Simulation summary

- InMgAgTe3 (space group Cm, No. 8): r²SCAN+rVV10 formation energy from the elements -0.54 eV atom⁻¹
- KCaLu(CN2)F4 (space group Pnma): HSE06, on the structure from r²SCAN, of the electrons alone, at long wavelengths optical birefringence from the HSE06 hybrid functional 0.237, refractive index from the HSE06 hybrid functional 1.525
- Sn2Hg2SrNa (space group P-6m2, No. 187): DFT (r2SCAN) formation energy from the elements -0.44 eV atom⁻¹
- Be2Pd2Ca (space group I4/mmm, No. 139): DFT (r2SCAN) α_sol (flat surface) 28 %, −ε′/ε″ (633 nm) 1.16, reflectance R at λ = 633 nm 75 %, T_vis (daylight, 10 nm thick film) 38 %, absolute reflectance anisotropy between polarizations at 633 nm 10 points, median-to-maximum ratio of the plasma frequencies along the three principal axes 1
- SiPO5H (space group C2/c, No. 15): hybrid DFT (HSE06) calculated energy band gap 7.91 eV
- PbCa2Sb2 (space group P-3m1, No. 164): DFT (r2SCAN) calculated energy band gap 0.00 eV
- CrO(OH) (space group R3m): r²SCAN+rVV10, at 0 K, by one route spontaneous polarization Ps 30.2 μC cm⁻²
- La3PdAl3Ge2 (space group P-62m): DFT (PBEsol) ρ(300 K) for 8 nm × 8 nm wire 106.1 μΩ-cm
- In4SrP (space group Cmcm, No. 63): DFT (r2SCAN) net magnetic moment μ 0.00 μB/atom
- MoTe3SeI (space group P-1, No. 2): DFT (r2SCAN) m*_DOS,e 0.93 m0, electron effective mass in the lightest direction 0.21 m0, largest principal value of the conduction-band effective mass tensor 1.20 m0, energy of the next band above the CBM at the same k-point, relative to the CBM 0.90 eV, hole DOS mass 2.11 m0, hole effective mass in the lightest direction 0.79 m0
- La2H5 (space group P4/mmm, No. 123): DFT (r2SCAN) net magnetic moment μ 0.00 μB/atom
- Fe2RhGe (space group F-43m): DFT (r2SCAN) RMS Fermi velocity vF,rms 4.86 10⁵ m/s, majority-minus-minority spin difference in the squared Drude plasma frequency Δ(ω_p²) 23.0 eV²